amorphous InGaZnO_x (In/Ga/Zn molar ratio 3/1/2), 36 In atoms, quenched structure 1, no defects
functional: r2SCAN meta-GGA
remark: not checked against measurements; a learned potential made the glass
atom-to-atom spread (1σ) of the initial-state In 1s shift: 0.30 eV
minimum minus mean In 1s binding energy in the initial-state approximation: -0.60 eV
ΔBE_max(In 1s) (initial-state approximation, referenced to the site average): 0.78 eV

free-standing Hf₀.₅Zr₀.₅O₂ slab (parent phase: tetragonal P42/nmc, orientation: (101), cation layers: 6), indexed on a 3.6 × 3.6 × 5.2 Å cell, Hf and Zr in alternate planes, bare, doped with 1 La for Hf and 1 interstitial H per 45 Å² cell, dopants in the outermost cation layer
functional: r2SCAN+rVV10
remark: this method missed its lab check; the doped film is only metastable with the dopants in the middle
E_seg(La) relative to mid-slab sites (negative if the segregated site is preferred): -2.703 eV per La

amorphous InGaZnO_x (In/Ga/Zn molar ratio 4/2/3), In atom (neighbours O at 2.08, 2.10, 2.12, 2.13 and 2.22 Å; nearest metal Zn at 2.97 Å; 4.73 Å from the defect) at an O vacancy (charge +1; the missing O was bonded to 3 In; nearest metals In at 2.1 Å, In at 2.1 Å, In at 2.5 Å, Zn at 2.9 Å and In at 3.3 Å)
functional: LAK on r2SCAN geometries
remark: not checked against measurements; a learned potential made the glass; it may ionize in a larger cell; the isotropic part lacks core polarization; this form is never the stable one in HSE06
¹¹⁵In isotropic hyperfine coupling constant: 108 MHz
principal value of A(¹¹⁵In) with the smallest magnitude: 105 MHz
¹¹⁵In A-tensor principal value (middle by absolute value): 105 MHz
¹¹⁵In hyperfine coupling tensor principal component (largest in magnitude): 114 MHz

hydroxylated (1̄11) surface of monoclinic ZrO₂, with 4.5 bridging OH groups per nm², reaction O-H* + Ru(EtCp)2 → O-Ru(EtCp)* + EtCpH (Ru(EtCp)2 = bis(ethylcyclopentadienyl)ruthenium) at a full inhibitor layer of trimethoxy(propyl)silane (bound by Si(nPr)(OMe)3 + H* → SiC5H13O2* + CH4O; 2.3 per nm²), in-plane cell area 1.33 nm², pressure of the gas 10 Pa
functional: transition-state theory on optB88-vdW//r2SCAN+rVV10
remark: not checked against measurements; from a constrained structure, not a true saddle; the final products' energy is unknown; with estimated vibrations
log10 of the net rate per site in s⁻¹ at 150 °C, ignoring competing reactions: -48.4
log10 of the net rate per site in s⁻¹ at 250 °C, ignoring competing reactions: -39.5
log10 of the net rate per site in s⁻¹ at 350 °C, ignoring competing reactions: -33.5

W/o-Hf₀.₅Zr₀.₅O₂/W stack in short circuit ((001)-oriented Pca2_1 film, (110)-oriented metal), 8-cation-layer monodomain film, cation-ordered, sharp interfaces, bcc W electrodes strained to the film lattice, 1/2 excess O per terminal cation at the top interface, P referenced to cubic fluorite and directed away from the top electrode
functional: LDA on r2SCAN+rVV10 geometries
remark: not checked against measurements
through-thickness electric field in the film (positive along P, negative against it): 1.0 MV/cm

the aqueous cleavage of the Si-Ge bond of Si(OSiH3)(GeH3)2-GeH3 (a cluster model of SiGe under its native oxide) by HF, 3 further explicit waters, etchant at 1 mol/L, associative path
functional: PBE0-D3(BJ)/SMD//B3LYP-D4
remark: this method missed its lab check; ωB97M-V's barriers for Ge and SiGe are far above those from measured etch rates
activation free energy at 25 °C (largest rise from the reactants or any earlier minimum): 86.3 kJ/mol
log10 k (Eyring, per bond, k in s⁻¹, 25 °C, 1 M etchant): -2.3

Zr₂Si [I4/mcm, #140], V_ZrV_Si
functional: r2SCAN meta-GGA
remark: this method missed its lab check on diffusion in compounds; its lowest form is 2 × Si vacancy plus Si on Zr's site; uses lower magnetic states in which it wasn't relaxed
migration barrier along c: 0.96 eV
c-axis diffusion activation energy Q, E_f + Em, stoichiometric composition at 300 °C: 6.71 eV

ZrO₂:Be (Pca2₁, 3.12% cation-site substitution, 1.56% of O sites vacant for charge balance), mechanically free, single Zr₃₁BeO₆₃ SQS, monodomain, long axis as 1, polarization as 3, sign of P taken from the fluorite reference
functional: HSE06 hybrid DFT
remark: not checked against measurements; uncertain, as one strain is very soft
d33: -5.6 pm/V
d31: -1.3 pm/V
d32: -5.5 pm/V
d15: 3.4 pm/V
d24: 9.4 pm/V

ZrO₂ (tetragonal, P42/nmc) with [La] = 6.25% of cation sites, compensating [V_O] = 1.56% of O sites and the dopants filling consecutive cation planes normal to the FE-phase b axis one by one, σ = 0, Zr₃₀La₂O₆₃ supercell
functional: r2SCAN meta-GGA
remark: not checked against measurements
computed VBM–CBM gap (counting any defect levels): 4.39 eV

scission of a ring bond in cyclo[C(CHC)CHCHCHCH]*, yielding CHCHCHCHCCHC*, on Ni(111)
functional: harmonic transition-state theory on RPBE//rev-vdW-DF2
log₁₀ of the forward rate constant kf (s⁻¹) at 200 °C: 3.5
log₁₀ of the forward rate constant kf (s⁻¹) at 300 °C: 5.2
log₁₀ of the forward rate constant kf (s⁻¹) at 400 °C: 6.4
common logarithm of the rate constant of the back reaction in s⁻¹ at 300 °C: 11.0

wet-etch step in which aqueous H₃O⁺ hydrolyzes the Si-C bond of a SiF₃-CH(SiH₃)₂ cluster representing SiC or SiCO, 3 added explicit waters, c(etchant) = 1 mol/L, along the associative path
functional: ωB97M-V/C-PCM//B3LYP-D4
remark: this method missed its lab check; probably too high, as the hydronium must stay beside the bond
activation free energy at 25 °C (largest rise from the reactants or any earlier minimum): 197.4 kJ/mol
log10 k (Eyring, per bond, k in s⁻¹, 25 °C, 1 M etchant): -21.8

the gas-phase dissociative ionization e⁻ + V(O)Me3 → VMe3 + O⁺ + 2 e⁻
functional: r2SCAN-D4//ωB97X-D3(BJ)
remark: not checked against measurements
0 K thermochemical threshold energy: 20.82 eV

F₂ adsorbed on clean cubic TaN(100) (distorted), coverage 0.65 per nm², reacted: split into 2 × F (on Ta), 1 F-F bond opened
functional: RPBE
remark: the thin slab distorts; the surface is metastable, as it has a lower form
shortest bond from adsorbate F to surface Ta: 1.93 Å

amorphous SiO₂ (OH/Si = 1/6, modeled as Si₃₆O₇₅H₆), one He atom, most favorable site in one cell, center to nearest glass atom 2.94 Å before insertion, shortest contact after insertion 2.96 Å for He–O, no thermal motion
functional: r2SCAN+rVV10
remark: the glass is a bond-switching model
ω_harm of the guest (highest mode, fixed host): 130 cm^-1
guest harm. vib. freq. (2nd highest, glass fixed): 80 cm^-1

chlorine transfer to the surface (SiH₂Cl₂* → SiH₂Cl* + Cl*) on Si-terminated C54-TiSi₂(111) with an initial Br adatom density of 8.8 nm⁻², slab cell with a surface area of 1.36 nm²
functional: RPBE//rev-vdW-DF2
remark: the surface itself rearranges; an adsorbed state may be short-lived; the layer has a lower arrangement that the search missed; counts from the reactant's rearranged layer; the top may be too high, as its layer is in a higher form than the reactant's; the search may have missed a lower arrangement of the layer; may include a further rebuilding of the surface; the layer is metastable; only an estimate, as no saddle converged
reverse barrier height, Eb,rev, from products at infinite separation on the surface: 2.54 eV

substitutional Ti on the Zr site in the TiN(001)/m-ZrO₂(010)/TiN(001) MIM stack, O-rich by 5.5 per nm², in m-ZrO₂, 10.7 Å from the outermost atomic plane of the electrode at interface 1, coordinated by 7 O, 9.2×10¹³ cm⁻²
functional: r2SCAN meta-GGA
remark: one site in one model; not checked against measurements
formation energy at the electrode's Fermi level (against hcp Ti and hcp Zr): 1.68 eV

TiO₂ (anatase, 16 f.u.) with Sc on 1 of the Ti sites and F on 1 of the O sites, lowest-energy configuration found, zero stress, space group Pmm2
functional: DD-PBE0 on r2SCAN+rVV10 geometries
remark: not checked against measurements
computed VBM–CBM gap: 3.61 eV

Ru(0001)-(2×2) with 0.25 ML of O in hcp sites, C atom (in CH3Al; bonded to 3 H and Al) of reacted AlHMe2 (split into CH4Al (on O and Ru) and CH3 (on Ru)), surface coverage 0.99 nm⁻²
functional: r2SCAN ΔSCF on r2SCAN+rVV10 geometries
remark: not checked against measurements; other products may be lower; the hole is probably overscreened in this small cell
core-level C 1s binding-energy shift (relative to C bonded to 3 H and Al in gaseous AlHMe2, after adding the adsorbate-free surface's work function): -0.72 eV
final-state (screening) part of the C 1s shift (relative to C bonded to 3 H and Al in gaseous AlHMe2, after adding the adsorbate-free surface's work function): -1.76 eV

monoclinic (P21/c) ZrO2 with Cd on 3.12% of the cation sites and compensating vacancies on 1.56% of the O sites, stress-free, one quasi-random Zr31CdO63 cell
functional: HSE06 on r2SCAN+rVV10 geometries
remark: not checked against measurements
computed VBM–CBM gap (counting any defect levels): 5.02 eV

the sublimation 1/2 Ga2(NEt2)2(tBu)2Cl2(s) → GaC8ClH19N(g), molecular crystal, space group P-1, 1 formula unit per primitive cell
functional: PBE0-D4//rev-vdW-DF2
remark: the same calculation in rev-vdW-DF2 missed its lab check on differences between like compounds
static-lattice sublimation energy: 167.3 kJ/mol
molar enthalpy of sublimation at T = 298 K: 161.6 kJ/mol

AlH₃Cl(a) → AlH₃(a) + Cl(a) on the Al-terminated (100) face of RuAl
functional: harmonic transition-state theory on RPBE//rev-vdW-DF2
log₁₀ of the forward rate constant kf (s⁻¹) at 200 °C: 6.8
log₁₀ of the forward rate constant kf (s⁻¹) at 300 °C: 7.9
log₁₀ of the forward rate constant kf (s⁻¹) at 400 °C: 8.7
log10 of the site-normalized backward rate constant in s⁻¹ at unit coverages, 300 °C: 9.2

wurtzite GaN with Mg on 25% of the cation sites and Zr on 25% of the cation sites, stress-free, one quasi-random Ga24Mg12Zr12N48 cell, single domain
functional: DFT (PBEsol)
remark: not checked against measurements
elastic constant C11: 239 GPa
elastic constant C12: 124 GPa
elastic constant C13: 111 GPa
elastic constant C33: 157 GPa
elastic constant C44: 69 GPa

In-Zn-O in the amorphous phase (In:Zn at. ratio 1:2), O atom (bonded to 2 In and 2 Zn; 3.80 Å from the defect) at interstitial H (charge +1; as a hydroxyl; nearest metals Zn at 2.4 Å, Zn at 2.6 Å, Zn at 2.6 Å, In at 2.7 Å and In at 2.8 Å)
functional: r2SCAN meta-GGA
remark: such values missed their lab check; a learned potential made the glass
oxygen-17 quadrupolar coupling C_Q: -3.73 MHz
electric field gradient asymmetry parameter: 0.69

Si–N bond cleavage in the silicon nitride cluster model Si(NH₂)₃-N(SiH₃)₂ by HF with acetic acid in aqueous solution, associative mechanism, not the lowest pathway located, 3 additional explicit waters, preformed etchant complex at 1 mol/L
functional: PBE0-D3(BJ)/SMD//B3LYP-D4
remark: this method missed its lab check; ωB97M-V's Si-N barriers are far below those from measured etch rates
activation free energy at 25 °C (largest rise from the reactants or any earlier minimum): 86.0 kJ/mol